Calculated properties

When ErOsGa3 [Pm-3m] is calculated with r2SCAN (remark: 4f levels left out), the calculated electronic band gap is 0.0 eV.